First-principles data

When Pb2HfTiO6 (P4mm, tetragonal) (at 10 GPa) is calculated with DFT-PBE, the length of lattice vector a is 3.980 Å, the c is 8.102 Å, the theoretical density is 9.535 g/cm³, the average nearest-neighbor distance is 2.073 Å, the d_min(Hf–first shell) is 1.976 Å and the maximum first-shell bond length around hafnium is 2.017 Å.